DFT results

| Formula | Space group | System | Theory | Remark | Result |
|---|---|---|---|---|---|
| surface reaction C2H5_ads → CH3CH_ads + H_ads on single-crystal Mo(321) | - | - | rev-vdW-DF2 | not checked against measurements | ΔE of reaction with adsorbates at infinite separation -0.06 eV |
| isolated slab with 8 metal-atom layers built from bulk ferroelectric Pca21 Hf0.5Zr0.5O2 in the (011) orientation | - | polar c axis, alternating Hf and Zr planes, 1×2 supercell, 3 OH⁻ adsorbed on the positive surface and 3 H⁺ on the negative surface per 75 Å² cell | r²SCAN+rVV10 | not checked against measurements; it may have no barrier to the lower form; only metastable | layer-averaged cation Bader charge (cation layer 1, numbered from the positive face of the polarisation) 2.61 e; layer-averaged cation Bader charge (cation layer 2, numbered from the positive face of the polarisation) 2.66 e; layer-averaged cation Bader charge (cation layer 3, numbered from the positive face of the polarisation) 2.66 e; layer-averaged cation Bader charge (cation layer 4, numbered from the positive face of the polarisation) 2.67 e; layer-averaged cation Bader charge (cation layer 5, numbered from the positive face of the polarisation) 2.67 e; layer-averaged cation Bader charge (cation layer 6, numbered from the positive face of the polarisation) 2.66 e |
| zinc interstitial in amorphous SiO2 | - | charge state q = 0, arithmetic mean over cells | r2SCAN meta-GGA | not checked against measurements; a learned potential made the glass | effective migration barrier over 10 Å, measured from the lowest site 1.07 eV |
| (Mg, Ta) co-doped anatase TiO2 (2 Mg_Ti + 4 Ta_Ti in 12 f.u.) | - | most stable ordering identified (P-1), optimized at zero stress, undistorted anatase axes labeled so that a ≤ b, single-domain state at 0 K and fixed strain | DFT (PBEsol) | the same calculation in r2SCAN+rVV10 missed its lab check | relative permittivity ε_r in the a direction from the D–E chord between ±1 MV/cm 48.7; P_ind along a at 1 MV/cm 4.23 μC/cm²; dielectric energy density under a field of 1 MV/cm applied along a 2.09 J/cm³ |
| 3C-GaP | - | gallium–phosphorus divacancy, minimum-energy configuration at every charge state | DD-r²SCAN | not checked against measurements | lowest principal value of the elastic dipole tensor for q = +1, E_F = E_VBM (positive = expansive) -0.1 eV; intermediate principal double-force moment of the defect (elastic dipole, positive = expansive), charge +1, Fermi level at the top of the valence band 1.7 eV; most positive principal value of the elastic dipole tensor for charge state +1, Fermi level pinned at the VBM (positive for an expansive defect) 5.9 eV |
| neutral P atom interacting with a neutral Te atom in vacuum | - | lowest-lying electronic state obtained | scalar-relativistic r²SCAN | - | ε_HOMO(R = 0.25 Å) -2.22 eV; ε_HOMO(R = 0.3 Å) -2.24 eV; ε_HOMO(R = 0.35 Å) -2.17 eV; ε_HOMO(R = 0.4 Å) -1.61 eV; ε_HOMO(R = 0.45 Å) -2.09 eV; ε_HOMO(R = 0.5 Å) -1.72 eV |
| RuO4 adsorbed on 4H-SiC(0001), with one H on each top Si atom | - | coverage 1.02 per nm², reacted: split into RuO (on C and Si) and 3 × OH (with H from the surface, on Si), 3 Ru-O bonds opened | ωB97M-V//r²SCAN+rVV10 | not checked against measurements; other products may be lower | reactive chemisorption energy, gas-phase reference (negative = exothermic) -7.09 eV |
| Ni2Al3 | P-3m1 | O bound to the Al vacancy, the lowest of the inequivalent Al sites, O next to 3 Al, one Ni atom moved from its own site to a site of Al, including the vacancy's formation, O taken from H2O with release of H2, removed Al referred to the pure element | r²SCAN+rVV10 on rescaled r²SCAN geometries | not checked against measurements | solution energy E_sol excluding zero-point energy 2.30 eV; E_sol incl. r2SCAN ZPE 2.07 eV |
| the gas-phase dissociative ionization e⁻ + MoO(acac) → Mo(acac)⁺ + O + 2 e⁻ | - | acac: acetylacetonato | PBE0-D3(BJ)//ωB97X-D3(BJ) | not checked against measurements; a ground state's spin is unsure | thermodynamic threshold energy at 0 K 12.32 eV |
| decomposition of adsorbed CCHCCHCO to adsorbed CHCCHC and adsorbed CO on the Ni(111) surface | - | - | optB88-vdW//rev-vdW-DF2 | the same calculation in rev-vdW-DF2 missed its lab check | activation energy from the adsorbed reactant 0.78 eV |
| Ir | Fm-3m | uniaxial tension along [111] superimposed on a constant hydrostatic pressure of 4 GPa, other stress components relaxed, stress and strain relative to the hydrostatic state | r2SCAN meta-GGA | not checked against measurements; approximate; only a few wavevectors were tested | soft-phonon-limited theoretical strength (true stress) 39.8 GPa; engineering strain at which the crystal first becomes unstable in tension 7.7 % |
| neutral Mn atom interacting with a neutral Bi atom in vacuum | - | energies in the center-of-mass system, classical scattering by the repulsive branch of the lowest state identified | scalar-relativistic CCSD(T) | not checked against measurements; less sure, as one determinant describes the pair poorly | elastic momentum-transfer cross section Q_m at 100 eV 4.98 Å²; elastic momentum-transfer cross section Q_m at 300 eV 3.09 Å²; elastic momentum-transfer cross section Q_m at 1000 eV 1.68 Å²; elastic momentum-transfer cross section Q_m at 3000 eV 0.916 Å² |
| Rh | Fm-3m | [010]-oriented step edge on the (100) face, obtained from the unreconstructed stepped (401) surface with single-layer steps and 7.5 Å terraces | DFT (PBEsol) | - | relaxation-induced lowering of the step energy E_step per repeat unit along the edge 94 meV; additional missing neighbours per period along the step compared with the terraces (within 3.20 Å) 2; step-edge repeat length 3.77 Å; height of the surface step 1.89 Å |
| Y,Ta-codoped polar orthorhombic Hf0.5Zr0.5O2 (Pca2₁) with 6.25% Y and 6.25% Ta on the cation sites | - | (001) epitaxial film, 0% biaxial strain, alloy modeled by one Hf14Zr14Y2Ta2O64 SQS | r2SCAN meta-GGA | not checked against measurements | cell parameter a 5.273 Å; cell parameter b 5.061 Å; lattice parameter c 5.089 Å |
| amorphous SiO2 slab bearing 4.1 OH per square nanometer of surface | - | band of the O-H stretch of hydrogen-bonded OH bonded to Si (the lower in wavenumber of 2 such; one mode per cell) at the reacting site after the step O-H* + SiH3(NiPr2) → O-SiH3* + HNiPr2, 1.5 nm² supercell | rev-vdW-DF2 | not checked against measurements; one small patch, and a learned potential made the glass; the product may have lower forms | IR intensity per cell from the dynamic dipole normal to the surface 0.0 km/mol |
| gaseous LaCl3(SMe2) | - | name: trichloro(dimethyl sulfide)lanthanum | ωB97M-V//ωB97X-D3(BJ) | not checked against measurements | vertical ionization energy 10.34 eV; AIE 8.91 eV; vertical electron affinity 0.16 eV; adiabatic electron affinity (EA_a) 0.72 eV; vertical detachment energy of the anion 1.11 eV |